Computed values

HSE06 run on MgPd4Sn2 (R-3m), (0001) face, 14.5 Å film finished: mean density of states in a window of roughly ±0.2 eV centred on E_F = 0.410 states/eV per atom
TASK run on Ni2Ga2Al (P-3m1), (11-20) face, 6.0 Å film finished: mean density of states in a window of roughly ±0.2 eV centred on E_F = 0.409 states/eV per atom
r²SCAN+rVV10 run on MgYNiCu (F-43m), (110) face, 11.4 Å film finished: mean density of states in a window of roughly ±0.2 eV centred on E_F = 0.701 states/eV per atom
PBEsol run on MgRu2Ge2 (I4/mmm), (100) face, 8.4 Å film finished: mean density of states in a window of roughly ±0.2 eV centred on E_F = 0.585 states/eV per atom
r2SCAN run on BaMgCuAs2 (I-4m2), (100) face, 4.2 Å film finished: mean density of states in a window of roughly ±0.2 eV centred on E_F = 0.637 states/eV per atom
PBEsol run on Sr3PdSn3Bi2 (P-62m) finished: mean density of states in a window of roughly ±0.2 eV centred on E_F = 0.487 states/eV per atom
PBEsol run on Mg5In6Ga (Immm), (001) face, 20.2 Å film (remark: doubtful) finished: mean density of states in a window of roughly ±0.2 eV centred on E_F = 0.395 states/eV per atom
PBEsol run on La2YNi2B2N3 (I4/mmm), (100) face, 3.6 Å film (remark: doubtful) finished: mean density of states in a window of roughly ±0.2 eV centred on E_F = 0.459 states/eV per atom
HSE06 run on CoNiCu2 (R3m) finished: mean density of states in a window of roughly ±0.2 eV centred on E_F = 0.325 states/eV per atom, spin polarization ratio near the Fermi energy = -31.96 %, max. atomic spin moment m_s = 2.129 μ_B
LDA run on TiTa2Nb2 (C2/m), (100) face, 20.0 Å film finished: mean density of states in a window of roughly ±0.2 eV centred on E_F = 1.454 states/eV per atom
r2SCAN run on BaMnPF (P4/nmm) finished: mean density of states in a window of roughly ±0.2 eV centred on E_F = 0.316 states/eV per atom, spin polarization ratio near the Fermi energy = -51.44 %, max. atomic spin moment m_s = 4.311 μ_B
PBEsol run on MgIrP (P2_1/c), (010) face, 7.7 Å film finished: mean density of states in a window of roughly ±0.2 eV centred on E_F = 0.442 states/eV per atom
PBEsol run on D03 Mg3Tb, (110) face, 5.1 Å film (remark: doubtful) finished: mean density of states in a window of roughly ±0.2 eV centred on E_F = 2.624 states/eV per atom
PBEsol run on CaCuPtGe2 (I-4m2), (100) face, 8.4 Å film finished: mean density of states in a window of roughly ±0.2 eV centred on E_F = 0.471 states/eV per atom
PBEsol run on Sr2CaGa2Ge2 (Immm), (010) face, 11.6 Å film finished: mean density of states in a window of roughly ±0.2 eV centred on E_F = 0.415 states/eV per atom
PBEsol run on TiIrZn2 (F-43m) finished: mean density of states in a window of roughly ±0.2 eV centred on E_F = 0.773 states/eV per atom, average electron speed at the Fermi level = 3.148 10⁵ m/s, isotropic shear modulus μ (Hill approximation) = 33.27 GPa, aggregate Young's modulus Y (VRH) = 93.96 GPa, stiffness matrix element C11 = 184.9 GPa, stiffness matrix element C12 = 174.0 GPa
N12 run on Sr6Rh2Ag (P-31m), (10-11) face, 9.5 Å film finished: mean density of states in a window of roughly ±0.2 eV centred on E_F = 0.613 states/eV per atom
LDA run on rock-salt indium monoselenide (Fm-3m), (001) face, 11.6 Å film finished: mean density of states in a window of roughly ±0.2 eV centred on E_F = 0.419 states/eV per atom
rev-vdW-DF2 run on CaTaN2 (R-3m), (10-10) face, 5.4 Å film finished: mean density of states in a window of roughly ±0.2 eV centred on E_F = 0.354 states/eV per atom
PBEsol run on KZrTe2, (11-20) thin film, about 8 Å thick (on the ordered crystal's own axes), with Na for the outermost K finished: mean density of states in a window of roughly ±0.2 eV centred on E_F = 0.587 states/eV per atom
HSE06 run on LaAg2Sn2 (I4/mmm), (100) face, 6.8 Å film (remark: doubtful) finished: mean density of states in a window of roughly ±0.2 eV centred on E_F = 0.379 states/eV per atom
r2SCAN run on FeRh2Al8, (001) thin film, about 11 Å thick (on the ordered crystal's own axes) (remark: not the ground state) finished: mean density of states in a window of roughly ±0.2 eV centred on E_F = 0.260 states/eV per atom, max. atomic spin moment m_s = 1.627 μ_B
r2SCAN run on Y2Sc3 (I4/mmm), (110) face, 7.1 Å film finished: mean density of states in a window of roughly ±0.2 eV centred on E_F = 2.284 states/eV per atom
HSE06 run on ZrPdIn2 (P4/mmm) finished: mean density of states in a window of roughly ±0.2 eV centred on E_F = 0.330 states/eV per atom, average electron speed at the Fermi level = 7.478 10⁵ m/s
vdW-DF-cx run on Y3Zn2Al3 (Cmcm), (010) surface, 10.5 Å film finished: mean density of states in a window of roughly ±0.2 eV centred on E_F = 0.586 states/eV per atom
r2SCAN run on LuNiAl2 (Cmcm), (001) surface, 13.5 Å film finished: mean density of states in a window of roughly ±0.2 eV centred on E_F = 0.487 states/eV per atom
PBEsol run on full-Heusler ZrNi2Sn, (110) face, 11.0 Å film finished: mean density of states in a window of roughly ±0.2 eV centred on E_F = 0.782 states/eV per atom
r2SCAN run on Co4PtAl5 (P4/mmm) finished: mean density of states in a window of roughly ±0.2 eV centred on E_F = 0.297 states/eV per atom, isotropic shear modulus μ (Hill approximation) = 121.4 GPa, aggregate Young's modulus Y (VRH) = 303.0 GPa, stiffness matrix element C11 = 374.3 GPa, stiffness matrix element C12 = 87.64 GPa, stiffness matrix element C13 = 146.3 GPa
r2SCAN run on MgGa2 (P63/mmc), (0001) surface, 3.4 Å film finished: mean density of states in a window of roughly ±0.2 eV centred on E_F = 1.308 states/eV per atom
PBEsol run on Sc3Te4 (C2/m), (001) face, 6.3 Å film finished: mean density of states in a window of roughly ±0.2 eV centred on E_F = 0.654 states/eV per atom
r²SCAN+SOC run on Au2GeSb (Pmmn) finished: mean density of states in a window of roughly ±0.2 eV centred on E_F = 0.389 states/eV per atom
TM run on C40 titanium disilicide, (0001) face, 6.5 Å film finished: mean density of states in a window of roughly ±0.2 eV centred on E_F = 0.789 states/eV per atom